First-principles data

- alpha-Al2O3 (R-3c), Y on Al's site next to interstitial H, charge 0, spin 1/2, about C1 symmetry, nucleus: Al with 6 O at 1.87 to 1.97 Å and 1 H at 1.91 Å, 1.91 Å from the atom with the most spin: HSE (remark: this charge is never the stable one; the isotropic part lacks core polarization) ²⁷Al Fermi contact coupling A_iso -28.6 MHz, ²⁷Al dipolar hyperfine coupling b (A_∥ = a_iso + 2b) 3.25 MHz
- wurtzite aluminium nitride, Zr_Al–Y_Al complex, charge 0, spin 1/2, about Cs symmetry, nucleus: Al with 4 N at 1.87 to 1.93 Å, 3.0 Å from the atom with the most spin: r2SCAN on HSE06 geometries (remark: the isotropic part lacks core polarization) ²⁷Al Fermi contact coupling A_iso 30.5 MHz, ²⁷Al dipolar hyperfine coupling b (A_∥ = a_iso + 2b) 1.01 MHz